At the PBEsol+D3(BJ) level, Ba4SiGeTe8 (space group Pm) (remark: doubtful: it includes the strain energy of another functional's geometry) shows an E_mix (ref. Ba2SiTe4 and Ba2GeTe4, both P21/m) of 0.817 meV atom⁻¹.